DFT results

crystal  symmetry  case  method  remark  result
zinc-blende SiGe  F-43m  Ga on Si's site next to a vacancy of Si, an ordered alloy, net spin 0 μB at charge -1 and 1 μB at charge -2  DD-r2SCAN  the same atoms are lower as another defect; the spin is unsure; the pair isn't bound at some charges; from an extrapolated curve; such barriers missed their lab check, and real ones can be far lower  electron capture barrier Eb (classical, CCD, initial charge state q = -1) 0.28 eV
wurtzite AlN  -  substitutional As on the N site, charge +3, spin 1/2, about C1 symmetry, nucleus: Al with 3 N at 1.83 to 1.87 Å and 1 As at 2.28 Å, 2.28 Å from the atom with the most spin  PBEsol on HSE06 geometries  the isotropic part lacks core polarization  ²⁷Al isotropic hyperfine coupling constant -10.6 MHz; axial part b of the aluminum-27 hyperfine interaction (A∥ = A_iso + 2b) 0.33 MHz
gas-phase reaction TiCl4(py) → TiCl4 + pyridine  -  py: pyridine  ωB97M-V//PBE0-D3(BJ)  not checked against measurements  bond dissociation energy at 298 K (as an enthalpy) 62.3 kJ mol⁻¹; reaction Gibbs energy, ΔrG, at T = 298 K and p = 1 bar 16 kJ mol⁻¹; reaction Gibbs energy, ΔrG, at T = 500 K and p = 1 bar -17 kJ mol⁻¹; reaction Gibbs energy, ΔrG, at T = 700 K and p = 1 bar -50 kJ mol⁻¹
In-terminated InP(001)/HfO2 heterostructure  -  mean line of the regular Hf atoms inside the amorphous HfO2 in a stack  r2SCAN ΔSCF on HSE06 geometries  one small model of the interface  Hf 4f binding energy relative to gas-phase HfF4 (solid referenced to the InP valence band maximum, gas to the vacuum level) -9.58 eV
Cu(111) clean surface  -  reaction MoO2Cl2 → MoO2Cl* + Cl* (dissociative adsorption), 0.88 nm² surface cell  r2SCAN+rVV10  the saddle covers only a later part of the step  zero-point correction to the activation barrier, from the start of the path -0.01 eV; change in the transition-state energy on including ZPE, versus separated reactants -0.01 eV
aqueous conversion of [Fe(CH3N5)2(OH)2(H2O)2]⁺ (distorted octahedral, sextet, ligand bound by 2 ring N, protonated at ring N ×2) to [Fe(CH3N5)2(OH)2(H2O)]⁺ (trigonal bipyramidal, sextet, ligand bound by 2 ring N, protonated at ring N ×2)  -  balanced by liquid water; ligand, in any protonation state: 5-aminotetrazolate  LC-ωPBE-D3(BJ)/SMD//B3LYP-D4 with no outer waters  not checked against measurements  standard-state Gibbs free energy change (25 °C) 3.7 kJ mol⁻¹
amorphous multicomponent oxide with In, Ga and Zn cations in a mole ratio of 1:3:2  -  O atom (bonded to 1 In, 2 Ga and 1 Zn; 3.43 Å from the defect) at interstitial H (charge +1; as a hydroxyl; nearest metals Ga at 2.4 Å, Ga at 2.5 Å, Ga at 2.5 Å, Ga at 2.7 Å and In at 3.2 Å)  LAK on r2SCAN geometries  such values missed their lab check; a learned potential made the glass; the sign means little, as η is near 1  oxygen-17 quadrupolar coupling C_Q -3.16 MHz
surface reaction PtCl2(CO)* → PtCl(CO)* + Cl* on the Si-terminated PtSi(011) surface (axes b < a < c)  -  -  harmonic transition-state theory on RPBE//rev-vdW-DF2  the saddle is mainly another motion than the bond's breaking; further bonds break past the saddle  log₁₀ of the forward rate constant kf (s⁻¹) at 200 °C 11.3; log₁₀ of the forward rate constant kf (s⁻¹) at 300 °C 11.5; log₁₀ of the forward rate constant kf (s⁻¹) at 400 °C 11.6; log10 of the reverse reaction rate per site in s⁻¹ at unit coverages and 300 °C 0.3
TiN(100) (clean surface)  -  reaction [C4H9S]* + Ru(C6H6)(chd) → [C4H9S]Ru(C6H6)* + chd (Ru(C6H6)(chd) = (benzene)(1,3-cyclohexadiene)ruthenium) at a full inhibitor layer of butanethiol (bound by BuSH → C4H9S* + ½ H2; 5.6 per nm²), 1.78 nm² slab cell, gas phase at 10 Pa  transition-state theory on optB88-vdW//r2SCAN+rVV10  not checked against measurements; from a constrained structure, not a true saddle; its electronic state is in doubt; the final products' energy is unknown; the reference layer relaxed to a lower form; with estimated vibrations  common logarithm of the net per-site reaction rate in s⁻¹ at 150 °C, competition from other reactions ignored -62.3; common logarithm of the net per-site reaction rate in s⁻¹ at 250 °C, competition from other reactions ignored -50.6; common logarithm of the net per-site reaction rate in s⁻¹ at 350 °C, competition from other reactions ignored -42.6
AlN with 8.33% cation-site Lu doping in the layered-hexagonal (h-BN-type) phase, layers held planar  -  epitaxially strained to the (0001) plane of the wurtzite phase at +2% biaxial strain, single Al44Lu4N48 SQS  r2SCAN+rVV10  the same calculation in HSE06 missed its lab check  theoretical band-gap energy (counting any defect levels) 3.35 eV
freestanding (110)-oriented nonpolar Pbcn ZrO2 thin film with a thickness of 4 cation layers  -  pristine surface, indexed using lattice parameters 5.0, 5.6 and 5.2 Å  HSE06 on r2SCAN+rVV10 geometries  not checked against measurements; the Pbcn crystal isn't quite a minimum; it may have no barrier to the lower form; only metastable; the k-mesh can miss a band edge  electron affinity measured from the bulk EC to the mean of the two surface vacuum levels 1.05 eV
hydroxylated α-cristobalite SiO2(101) (4.9 OH/nm², single silanols)  -  etch step (*O)2SiF2 + HBr(g) → (*O)SiBrF2 + *OH (HBr breaking the Si-O back bond; once the site has reacted with 1 HF), 1.63 nm² surface cell  r2SCAN+rVV10  this method missed its lab check on barriers  reaction barrier measured from the adsorbed initial state 1.53 eV; ETS (relative to separated reactants) 1.09 eV; reverse barrier 0.84 eV
C2H4 adsorbed on Ru(10-11)  -  -  rev-vdW-DF2  -  change in zero-point energy upon adsorption -0.01 eV; Bader net charge Q_ads -0.32 e; ΔWF on adsorption, 0.93 nm² per adsorbate -0.52 eV; highest harmonic wavenumber of the adsorbate 3057 cm^-1
amorphous In-Ga-Zn oxide (In:Ga:Zn = 1:3:6)  -  H atom (neighbours Zn at 1.67 Å (which has 3 O), In at 2.32 Å (5 O); nearest O at 2.72 and 2.74 Å) at an O vacancy holding one H (charge 0; as H on metal; the missing O was bonded to 1 In, 2 Ga and 1 Zn; nearest metals Ga at 1.7 Å, Ga at 1.9 Å, Zn at 1.9 Å, In at 2.6 Å and Ga at 3.2 Å)  r2SCAN  a learned potential made the glass; this form is never the stable one in HSE06  integrated s spin density within the atom's PAW sphere 0.058 electrons
In2O3 with an amorphous structure  -  In atom (neighbours O at 2.03, 2.10, 2.16, 2.20 and 2.25 Å; nearest metal In at 3.32 Å; 2.56 Å from the defect) at interstitial H (charge +1; as a hydroxyl; nearest metals In at 2.6 Å, In at 2.7 Å, In at 2.8 Å, In at 2.9 Å and In at 3.1 Å)  r2SCAN  such values missed their lab check, which had only other elements; a learned potential made the glass  ¹¹⁵In quadrupole coupling C_Q (eQV_zz/h) -208 MHz; asymmetry parameter of the nuclear quadrupole interaction 0.80
low-density amorphous InGaZnO4 (5.53 g/cm³)  -  In atom (bonded to 5 O at 2.08 to 2.17 Å), quenched structure 6, no defects  r2SCAN  such values missed their lab check, which had only other elements; a learned potential made the glass; the sign means little, as η is near 1  ¹¹⁵In quadrupole coupling C_Q (eQV_zz/h) 130 MHz; asymmetry parameter of the nuclear quadrupole interaction 0.92
pair of neutral Fe and Pd atoms in vacuum  -  lowest electronic state found, relative to the separated-atom limit  scalar-relativistic MP2  not checked against measurements  interatomic potential energy U(r) at r = 0.7 Å 553.6 eV; interatomic potential energy U(r) at r = 0.8 Å 316.4 eV; interatomic potential energy U(r) at r = 0.9 Å 188.1 eV; interatomic potential energy U(r) at r = 1 Å 114.2 eV; interatomic potential energy U(r) at r = 1.1 Å 69.48 eV; interatomic potential energy U(r) at r = 1.3 Å 25.61 eV
SiMe3Cl adsorbed on bare cubic TaN(100), distorted  -  molecularly adsorbed at 0.65 per nm²  r2SCAN+rVV10  the thin slab distorts; the surface is metastable, as it has a lower form; at best metastable, as a reacted form is lower in r2SCAN+rVV10  E_def,surf 0.07 eV; ΔE_def of the adsorbate 0.06 eV; interaction energy between the distorted adsorbate and distorted surface -0.96 eV; nonlocal correlation contribution to the adsorption energy (dispersion) -0.49 eV
gaseous ZrMeCl2  -  name: dichloro(methyl)zirconium  PBE0-D3(BJ)//ωB97X-D3(BJ)  not checked against measurements  IP_vert 7.61 eV; adiabatic ionization energy (AIE) 7.25 eV; VEA 0.87 eV
w-Al0.75Sc0.25N with 12.5% Ti and 4.17% compensating vacancies on the cation sublattice  -  zero stress, one Al28Sc12Ti6N48 special quasirandom structure (SQS)  PBEsol  -  √(C33^D/ρ) 7.85 km/s
Si(100)-(2×1), with one OH and one H on each dimer, and every OH on the same side of the row  -  recoil ejection of H from the surface, 1.18 nm² slab at 0 K, outermost H with 1 bond to substrate O, launched at 5.482 eV along the outward normal, single run  r2SCAN molecular dynamics  -  force pulling the H atom back toward the surface at 1.75 fs 5.24 eV/Å; force pulling the H atom back toward the surface at 4.09 fs 3.57 eV/Å; force pulling the H atom back toward the surface at 8.78 fs 0.72 eV/Å; force pulling the H atom back toward the surface at 16.12 fs 0.04 eV/Å; force pulling the H atom back toward the surface at 24.48 fs 0.03 eV/Å
SiMe3(OEt) adsorbed on amorphous Si2N2O with 1.7 NH2, 3.4 OH and 3.4 NH per nm²  -  coverage 0.85 per nm², intact  HSE06-D3//r2SCAN+rVV10  not checked against measurements; one small patch, and a learned potential made the glass; the surface is metastable, as it has a lower form  E_ads (negative for stable adsorption) -0.89 eV
gas-phase reaction SiI3N(C(CH3)(NCH3))(CH3) → CH3NC(CH3)NCH2 + SiHI3  -  -  CCSD(T)//PBE0-D3(BJ)  not checked against measurements  reaction enthalpy at 298 K 211.0 kJ mol⁻¹
amorphous multicomponent oxide with In, Ga and Zn cations in a mole ratio of 3:1:2  -  O atom (bonded to 1 In, 1 Ga and 1 Zn; 2.04 Å from the defect) at interstitial H (charge +1; as a hydroxyl; nearest metals In at 2.6 Å, In at 2.7 Å, In at 2.8 Å, Ga at 2.8 Å and In at 2.9 Å)  r2SCAN  such values missed their lab check; a learned potential made the glass  oxygen-17 quadrupolar coupling C_Q -4.97 MHz; asymmetry parameter of the nuclear quadrupole interaction 0.65
C at the asymmetric 52.2° grain boundary (3 -4 0)/(2 -11 10) (Σ75) in bcc Mo  -  lowest arrangement found, 1.34 solute atoms per nm²  PBEsol + Landauer transport  the same calculation in r2SCAN missed its lab check on pure metals' clean boundaries  RA_doped − RA_clean 0.040 fΩ m²; area-specific resistance 0.946 fΩ m²; electron reflection coefficient R (mean), (3 -4 0) side incidence 53.8 %; electron reflection coefficient R (mean), (2 -11 10) side incidence 53.1 %; Landauer G/A 0.5655 ×10¹⁵ S/m²
fluorinated (110) face of rutile-phase SnO2 with, per square nanometer, 4.7 terminal and 4.7 bridging fluorine atoms and an additional 1.6 adsorbed HF  -  1.29 nm² surface cell  r2SCAN+rVV10  from a provisional projection; sensitive to the slab's thickness  arithmetic mean of the H-F ICOHP over added H atoms bonded to 1 F -9.24 eV; ICOBI_avg (H–F) for added H with 1 H–F bonds 0.66
hydroxyl-terminated hexagonal La2O3(0001) with a surface OH density of 10.0 nm⁻²  -  C atom (in C3H9Si; bonded to 3 H and Si; one of 3 alike) of the adsorbed product of the step O-H* + SiMe3(NMe2) → O-SiMe3* + HNMe2, θ = 0.83 nm⁻²  r2SCAN ΔSCF on r2SCAN+rVV10 geometries  its lab check passed, but had no case like this; one of several forms of this termination; the surface is metastable, as it has a lower form; the product may have lower forms; a little less sure, as it converged slowly  binding energy Eb of the carbon 1s level with respect to the vacuum level of the surface without adsorbates (calibrated to one measured line) 288.19 eV
an extra Ru atom in amorphous Hf2Si2O5N2  -  charge +1, mean over cells  r2SCAN  not checked against measurements; a learned potential made the glass; an electronic state is unsure; a lower path may be missing  diffusion barrier for 10 Å of travel starting at the global-minimum site 2.60 eV
titanium silicide (TiSi2)  #70  Fe diffusing by the vacancy mechanism, replacing titanium, with a titanium-site vacancy as its partner, axes labelled in order of increasing length a, b, c  RPBE on r2SCAN geometries  not checked against measurements; an upper bound; a lower path may be missing; activation energies built on it missed their lab check  Em along [1-10] 3.63 eV; upper limit of the migration energy within the (001) plane 3.85 eV; upper bound on the migration barrier for three-dimensional diffusion 3.88 eV; highest saddle-point energy for solute jumps, relative to the most stable solute–vacancy pair 3.45 eV
SiClF(ads) → SiF(ads) + Cl(ads) on Ni-terminated δ-Ni2Si(100) (axes b < a < c)  -  -  RPBE//rev-vdW-DF2  -  forward barrier Ea,fwd, referenced to the adsorbed reactant 0.17 eV
amorphous SiO2 with one OH group to six Si (modelled as Si36O75H6)  -  one Xe atom, at one cell's lowest site, centred 3.08 Å from the nearest atom of the undisturbed glass, closest contact Xe to O 3.21 Å  r2SCAN+rVV10  not checked against measurements; the glass is a bond-switching model  solution energy (relative to the free gas, negative if bound) -0.09 eV; zero-point energy correction to the solution energy 0.01 eV
amorphous In-Zn-O with In:Zn = 1:1  -  O atom (neighbours Zn at 1.93 Å (which has 4 O), Zn at 1.97 Å (3 O), In at 2.21 Å (5 O), In at 2.49 Å (5 O); 2.77 Å from the defect) at an O vacancy holding one H (charge -1; as H on metal; the missing O was bonded to 2 In and 1 Zn; nearest metals In at 1.6 Å, In at 1.8 Å, Zn at 2.3 Å, In at 3.2 Å and In at 3.3 Å)  LAK ΔSCF on r2SCAN geometries  not checked against measurements; a learned potential made the glass; the structure isn't a minimum in HSE06; it may ionize in a larger cell; metals trap two of the electrons, and in HSE06 such forms are almost never as stable as charge +1; without the cell's charged background, about 0.2 eV higher per unit of positive charge  O 1s core-level binding energy shift relative to the O average in the defect-free film 0.06 eV